Computed values

* gas-phase reaction Ta(CF3)Cl4 → TaCl4 + CF3: a collision-limit estimate on CCSD(T)//PBE0-D3(BJ) (remark: not checked against measurements) maximum possible log10 k∞ at 300 °C, k∞ in s⁻¹ 0.9
* gas-phase reaction VMe4 → VMe3 + Me: a collision-limit estimate on ωB97M-V//PBE0-D3(BJ) (remark: not checked against measurements) maximum possible log10 k∞ at 300 °C, k∞ in s⁻¹ -1.2, maximum possible log10 k∞ at 400 °C, k∞ in s⁻¹ 1.6
* gas-phase reaction LaCp2F → LaCp2 + F: a collision-limit estimate on CCSD(T)//PBE0-D3(BJ) (remark: not checked against measurements; a large T1 diagnostic) maximum possible log10 k∞ at 200 °C, k∞ in s⁻¹ -54.9, maximum possible log10 k∞ at 300 °C, k∞ in s⁻¹ -42.4, maximum possible log10 k∞ at 400 °C, k∞ in s⁻¹ -33.6
* gas-phase reaction Hf(NMe2)3(O2CH) → Hf(NMe2)3 + O2CH: a collision-limit estimate on CCSD(T)//PBE0-D3(BJ) (remark: not checked against measurements; a large T1 diagnostic; the program warned about an electronic state) maximum possible log10 k∞ at 200 °C, k∞ in s⁻¹ -44.9, maximum possible log10 k∞ at 300 °C, k∞ in s⁻¹ -33.7, maximum possible log10 k∞ at 400 °C, k∞ in s⁻¹ -25.8
* gas-phase reaction ReCp(C2Me2)(CO)2 → ReCp(C2Me2)(CO) + CO, C2Me2: 2-butyne: a collision-limit estimate on r²SCAN-D4//PBE0-D3(BJ) (remark: not checked against measurements) maximum possible log10 k∞ at 200 °C, k∞ in s⁻¹ -0.7, maximum possible log10 k∞ at 300 °C, k∞ in s⁻¹ 2.6
* gas-phase reaction AlH3(py) → AlH3 + pyridine, py: pyridine: a collision-limit estimate on r²SCAN-D4//PBE0-D3(BJ) (remark: not checked against measurements) maximum possible log10 k∞ at 200 °C, k∞ in s⁻¹ 2.6, maximum possible log10 k∞ at 300 °C, k∞ in s⁻¹ 5.1, maximum possible log10 k∞ at 400 °C, k∞ in s⁻¹ 6.9
* gas-phase reaction Ti(NiPr2)(OMe)3 → Ti(OMe)3 + NiPr2: a collision-limit estimate on ωB97M-V//PBE0-D3(BJ) (remark: not checked against measurements; unsure, as CCSD(T) disagrees) maximum possible log10 k∞ at 200 °C, k∞ in s⁻¹ -9.9, maximum possible log10 k∞ at 300 °C, k∞ in s⁻¹ -4.6, maximum possible log10 k∞ at 400 °C, k∞ in s⁻¹ -0.8
* gas-phase reaction V(NtBu)(OMe)3 → V(NtBu)(OMe)2 + OMe: a collision-limit estimate on ωB97M-V//PBE0-D3(BJ) (remark: not checked against measurements; unsure, as CCSD(T) disagrees) maximum possible log10 k∞ at 200 °C, k∞ in s⁻¹ -16.0, maximum possible log10 k∞ at 300 °C, k∞ in s⁻¹ -9.7, maximum possible log10 k∞ at 400 °C, k∞ in s⁻¹ -5.3